DFT results

## low-density SiO2 glass, one He atom, at one cell's lowest site, centred 3.17 Å from the nearest atom of the undisturbed glass, closest contact He to O 3.17 Å
PBE0-D3(BJ) on r2SCAN+rVV10 geometries results
remark: not checked against measurements; the glass is a bond-switching model
solution energy (relative to the free gas, negative if bound): -0.05 eV

## TiSi2 (space group Fddd), nickel at the titanium position (Ni_Ti), rich limits set by the pure elements or spontaneous vacancies, ignoring other compounds
PBEsol on r2SCAN geometries results
remark: not checked against measurements
defect formation energy of dissolved Ni, Ti-rich chemical potentials, bulk Ni reference: 2.08 eV
defect formation energy of dissolved Ni, Si-rich chemical potentials, bulk Ni reference: 0.07 eV

## AlRu (space group Pm-3m), iron at the aluminum position (Fe_Al)
r2SCAN meta-GGA results
remark: not checked against measurements
defect formation energy of dissolved Fe, chemical potentials fixed by bulk Fe and bulk Al: 1.28 eV

## vitreous HfSiO4, one H2 molecule, at one cell's lowest site, centred 2.69 Å from the nearest atom of the undisturbed glass, closest contact H to O 2.36 Å
r2SCAN on r2SCAN+rVV10 geometries results
remark: not checked against measurements; a learned potential made the glass
solution energy (relative to the free gas, negative if bound): 0.02 eV

## TaN (space group P-6m2), copper at the nitrogen position (Cu_N)
optB86b-vdW on r2SCAN geometries results
remark: not checked against measurements; may not be converged with the cell's size
E_sol(Cu) vs. bulk Cu and N2: 8.74 eV

## vitreous TiO2, one He atom, at one cell's lowest site, centred 2.41 Å from the nearest atom of the undisturbed glass, closest contact He to O 2.46 Å
PBE0-D3(BJ) on r2SCAN+rVV10 geometries results
remark: not checked against measurements; a learned potential made the glass
solution energy (relative to the free gas, negative if bound): 0.12 eV

## one Mg interstitial in porous carbon-doped oxide (SiCOH) with a methyl-to-Si ratio of 2/3, charge +1, Fermi level at mid-gap, mean over cells' lowest sites
DD-PBE0 on r2SCAN geometries results
remark: not checked against measurements; the glass is a bond-switching model
solution energy (atomic Mg reference): -1.35 eV

## an extra Ir atom in amorphous Al2O3, charge -1, Fermi level at mid-gap, mean over cells' lowest sites
PBEsol on r2SCAN geometries results
remark: not checked against measurements; a learned potential made the glass
E_sol vs. bulk Ir: 4.67 eV
solution energy (atomic Ir reference): -3.70 eV

## amorphous Al2O3, one H2O molecule, at one cell's lowest site, centred 2.35 Å from the nearest atom of the undisturbed glass, closest contact H to O 1.59 Å
PBE0-D3(BJ) on r2SCAN+rVV10 geometries results
remark: not checked against measurements; a learned potential made the glass; bonds of the glass change; for the intact gas, which may also react with the glass
solution energy (relative to the free gas, negative if bound): -0.87 eV

## a-SiN:H with 20 at.% H (Si44N62H26 model), one Ne atom, at one cell's lowest site, centred 2.65 Å from the nearest atom of the undisturbed glass, closest contact Ne to H 2.65 Å
r2SCAN on r2SCAN+rVV10 geometries results
remark: not checked against measurements; the glass is a bond-switching model
solution energy (relative to the free gas, negative if bound): -0.06 eV

## vitreous TiSi2O6, one H2 molecule, at one cell's lowest site, centred 2.41 Å from the nearest atom of the undisturbed glass, closest contact H to O 2.29 Å
rev-vdW-DF2 on r2SCAN+rVV10 geometries results
remark: not checked against measurements; a learned potential made the glass
solution energy (relative to the free gas, negative if bound): -0.13 eV

## Ti2N (space group P42/mnm), Ge on Ti's site
r2SCAN meta-GGA results
remark: not checked against measurements
defect formation energy of dissolved Ge, chemical potentials fixed by bulk Ge and bulk Ti: 3.83 eV

## SiBCN glass (H atomic fraction 8%, model stoichiometry Si28B24N54C8H10), one Ne atom, at one cell's lowest site, centred 3 Å from the nearest atom of the undisturbed glass, closest contact Ne to H 3.00 Å
PBE0-D3(BJ) on r2SCAN+rVV10 geometries results
remark: not checked against measurements; the glass is a bond-switching model
solution energy (relative to the free gas, negative if bound): -0.10 eV

## Nb (space group Im-3m), substitutional molybdenum (Mo_Nb)
r2SCAN meta-GGA results
remark: not checked against measurements
impurity formation energy of Mo with μ_Mo = E_bulk(Mo): -0.22 eV

## AlIr (space group Pm-3m), phosphorus at an interstitial site (P_i), most stable site, P next to 2 Al and 4 Ir, P taken from P2 gas
PBEsol on rescaled r2SCAN geometries results
remark: not checked against measurements; the real crystal is probably full of vacancies, unlike this ideal one; the small cell strains the interstitial, raising its energy
heat of solution without zero-point correction: 5.26 eV
E_sol incl. r2SCAN ZPE: 5.32 eV

## additional ruthenium atom in an amorphous SiBCN matrix containing 8% hydrogen, charge +2, Fermi level at mid-gap, mean over cells' lowest sites
PBEsol on r2SCAN geometries results
remark: not checked against measurements; the glass is a bond-switching model; the guest binds to a flaw of the glass in some cells; the glass settled further in some cells
E_sol vs. bulk Ru: 2.23 eV
solution energy (atomic Ru reference): -5.54 eV

## an extra B atom in amorphous WN, relaxed from the largest voids, mean over sites
PBEsol on r2SCAN geometries results
remark: not checked against measurements; a learned potential made the glass; the glass settled further at some sites
E_sol vs. bulk B: 0.02 eV

## Ti2CN (space group I41/amd), ruthenium at the titanium position (Ru_Ti), an ordered alloy
RPBE on r2SCAN geometries results
remark: not checked against measurements
defect formation energy of dissolved Ru, chemical potentials fixed by bulk Ru and bulk Ti: 3.92 eV

## an extra Zn atom in amorphous SiO2, charge +2, Fermi level at mid-gap, mean over cells' lowest sites
DD-PBE0 on r2SCAN geometries results
remark: not checked against measurements; a learned potential made the glass
solution energy (atomic Zn reference): 0.15 eV

## an extra Sb atom in organosilicate glass (SiCOH) with one methyl group to each Si, charge +1, Fermi level at mid-gap, mean over cells' lowest sites
PBEsol on r2SCAN geometries results
remark: not checked against measurements; the glass is a bond-switching model
E_sol vs. bulk Sb: 2.98 eV
solution energy (atomic Sb reference): -0.12 eV

## Al3Sc (space group Pm-3m), Au on Sc's site
r2SCAN meta-GGA results
remark: not checked against measurements
defect formation energy of dissolved Au, chemical potentials fixed by bulk Au and bulk Sc: 2.65 eV

## a-SiC:H with 42 at.% H (modeled as Si40C44H60), one Ar atom, at one cell's lowest site, centred 2.3 Å from the nearest atom of the undisturbed glass, closest contact Ar to H 2.39 Å
rev-vdW-DF2 on r2SCAN+rVV10 geometries results
remark: not checked against measurements; the glass is a bond-switching model
solution energy (relative to the free gas, negative if bound): 0.12 eV

## Al3Ti (space group I4/mmm), platinum at the titanium position (Pt_Ti)
PBEsol on r2SCAN geometries results
remark: not checked against measurements
defect formation energy of dissolved Pt, chemical potentials fixed by bulk Pt and bulk Ti: 0.15 eV

## an extra Ru atom in organosilicate glass (SiCOH) with CH2 as a quarter of its bridges, charge +3, Fermi level at mid-gap, mean over cells' lowest sites
r2SCAN+rVV10 on r2SCAN geometries results
remark: not checked against measurements; the glass is a bond-switching model; an electronic state is unsure
E_sol vs. bulk Ru: 11.48 eV
solution energy (atomic Ru reference): 4.81 eV

## Ru_i in amorphous Si3N4, charge -1, Fermi level at mid-gap, mean over cells' lowest sites
r2SCAN+rVV10 on r2SCAN geometries results
remark: not checked against measurements; a learned potential made the glass; the guest binds to a flaw of the glass in some cells
E_sol vs. bulk Ru: 2.33 eV
solution energy (atomic Ru reference): -4.34 eV

## W2C (space group P-31m), copper at an interstitial site (Cu_i)
PBEsol on r2SCAN geometries results
remark: not checked against measurements
impurity formation energy of Cu with μ_Cu = E_bulk(Cu): 3.28 eV

## WC (space group P-6m2), V_C–O complex, O next to 6 W and 8 C, including the vacancy's formation, O taken from H2O with release of H2, removed C referred to the pure element
r2SCAN+rVV10 on rescaled r2SCAN geometries results
remark: not checked against measurements
heat of solution without zero-point correction: 0.26 eV
E_sol incl. r2SCAN ZPE: 0.04 eV

## interstitial Zn in organosilicate glass (SiCOH) with a methyl-to-Si ratio of 1, charge +2, Fermi level at mid-gap, mean over cells' lowest sites
r2SCAN+rVV10 on r2SCAN geometries results
remark: not checked against measurements; the glass is a bond-switching model
E_sol vs. bulk Zn: 3.63 eV
solution energy (atomic Zn reference): 1.94 eV

## AlNi (space group Pm-3m), V_Al–N complex, N next to 2 Ni and 3 Al, one Ni atom moved from its own site to a site of Al, including the vacancy's formation, N taken from N2 gas, removed Al referred to the pure element
RPBE on rescaled r2SCAN geometries results
remark: not checked against measurements
heat of solution without zero-point correction: 2.85 eV
E_sol incl. r2SCAN ZPE: 2.87 eV

## Al_i in amorphous Zn2SiO4, charge +3, Fermi level at mid-gap, mean over cells' lowest sites
HSE06 on r2SCAN geometries results
remark: not checked against measurements; a learned potential made the glass
solution energy (atomic Al reference): -9.51 eV

## AlRh (space group Pm-3m), V_Al–Cl complex, Cl next to 8 Rh and 6 Al, including the vacancy's formation, Cl taken from Cl2 gas, removed Al referred to the pure element
r2SCAN meta-GGA results
remark: not checked against measurements
heat of solution without zero-point correction: 4.91 eV
ZPE-corrected solution energy: 4.93 eV

## TiRu (space group Pm-3m), copper at the ruthenium position (Cu_Ru), rich limits set by the pure elements or spontaneous vacancies, ignoring other compounds
r2SCAN meta-GGA results
remark: not checked against measurements
defect formation energy of dissolved Cu, Ru-rich chemical potentials, bulk Cu reference: 1.81 eV
defect formation energy of dissolved Cu, Ti-rich chemical potentials, bulk Cu reference: 0.11 eV